With B3LYP-D4/C-PCM with no outer waters, we obtain for aqueous [Zn(C2H3O3)(H2O)4]⁺ (octahedral, singlet, ligand bound by 1 alcohol OH and 1 carboxyl O, protonated at coordinated alcohol O; ligand, in any protonation state: glycolate) a Zn–O coordination distance for the bound carboxyl group of 2.035 Å, a bond length from Zn to the ligand's alcohol OH of 2.154 Å, a shortest Zn–O(aqua) bond length of 2.111 Å and a maximum Zn–O(water) bond length of 2.164 Å.